According to HSE06 on r²SCAN geometries, Zn on Ga's site at the threading screw (c-type) dislocation in GaN (P6₃mc) (b = [0001], line direction [0001], lowest-energy core found, one defect every 10.4 Å along the line) (remark: not checked against measurements) has a most stable charge state (at the core, Fermi level at mid-gap) of 1 e, a most stable charge state (in the bulk, Fermi level at mid-gap) of -1 e, a transition level above the bulk valence band (+1/-1, at the core) of 1.84 eV and a transition level above the bulk valence band (0/-1, in the bulk) of 0.27 eV. At the r²SCAN+rVV10 on r²SCAN geometries level, an additional Mg atom in BPSG containing three B and two P atoms for every 14 Si atoms (EF at midgap) (remark: not checked against measurements; the glass is a bond-switching model; no lower charge was tried) shows a most stable charge state of 0.00 e. At the r²SCAN level, an extra gold atom in organosilicate glass (SiCOH) in which every Si bears one methyl group (EF at midgap) (remark: not checked against measurements; the glass is a bond-switching model) shows a most stable charge state of 0.00 e. According to DD-PBE0 on r²SCAN geometries, an Rh atom dissolved interstitially in amorphous MgSiO₃ (EF at midgap) (remark: not checked against measurements; a learned potential made the glass) has a most stable charge state of 1 e. According to HSE06 on r²SCAN geometries, interstitial Be at the Frank partial of interstitial type in Si (Fd3̄m) (Burgers vector 1/3⟨111⟩, line along ⟨110⟩, fault plane (111), core structure: 5/7 ring, with every atom fourfold, one defect per 15.4 Å of line) (remark: not checked against measurements) has a most stable charge state (at the core, Fermi level at mid-gap) of 0.00 e, a most stable charge state (in the bulk, Fermi level at mid-gap) of 1 e, a transition level above the bulk valence band (+2/0, at the core) of 0.33 eV, a transition level above the bulk valence band (+2/+1, in the bulk) of 0.42 eV and a transition level above the bulk valence band (+1/0, in the bulk) of 0.89 eV. According to HSE06 on r²SCAN geometries, Si on C's site at the Si core of the basal 90° Shockley partial in SiC (P6₃mc) (4H polytype, Burgers vector 1/3⟨1-100⟩, line along ⟨11-20⟩, glide plane (0001), core structure: glide set, with the single-period reconstruction, one defect per 12.3 Å of line) (remark: not checked against measurements) has a most stable charge state (at the core, Fermi level at mid-gap) of 0.00 e, a most stable charge state (in the bulk, Fermi level at mid-gap) of 0.00 e, a transition level above the bulk valence band (+2/0, at the core) of 1.04 eV and a transition level above the bulk valence band (+1/0, in the bulk) of 0.29 eV. At the r²SCAN level, an Co atom dissolved interstitially in amorphous Hf₂Si₂O₅N₂ (EF at midgap) (remark: not checked against measurements; a learned potential made the glass) shows a most stable charge state of 2 e. At the HSE06 on r²SCAN geometries level, an V atom dissolved interstitially in amorphous Si₃N₄ (EF at midgap) (remark: not checked against measurements; a learned potential made the glass; no lower charge was tried; the guest binds to a flaw of the glass in some cells) shows a most stable charge state of 0.00 e. At the r²SCAN level, an extra Ti atom in hydrogenated amorphous silicon carbonitride (SiCN:H) with 39% H (Fermi level at mid-gap) (remark: not checked against measurements; the glass is a bond-switching model; no lower charge was tried) shows a most stable charge state of 0.00 e. At the HSE06 on r²SCAN geometries level, an Rh atom dissolved interstitially in amorphous Al₃O₃N (EF at midgap) (remark: not checked against measurements; a learned potential made the glass) shows a most stable charge state of 1 e. At the HSE06 on r²SCAN geometries level, interstitial Cu at the Al core of the 30° Shockley partial in AlSb (F-43m) (Burgers vector 1/6⟨112⟩, line along ⟨110⟩, glide plane (111), core structure: glide set, with its core atoms paired along the line, one defect per 17.5 Å of line) (remark: not checked against measurements) shows a most stable charge state (at the core, Fermi level at mid-gap) of 1 e, a most stable charge state (in the bulk, Fermi level at mid-gap) of 1 e and a transition level above the bulk valence band (+1/-1, in the bulk) of 1.24 eV. According to HSE06 on r²SCAN geometries, In on P's site at the P core of the 30° Shockley partial in InP (F4̄3m) (Burgers vector 1/6⟨112⟩, line along ⟨110⟩, glide plane (111), core structure: glide set, with its core atoms paired along the line, one defect per 16.7 Å of line) (remark: not checked against measurements) has a most stable charge state (at the core, Fermi level at mid-gap) of 0.00 e, a most stable charge state (in the bulk, Fermi level at mid-gap) of 1 e, a transition level above the bulk valence band (0/-1, at the core) of 1.04 eV, a transition level above the bulk valence band (+2/+1, in the bulk) of 0.18 eV, a transition level above the bulk valence band (+1/0, in the bulk) of 0.73 eV and a transition level above the bulk valence band (0/-1, in the bulk) of 0.97 eV.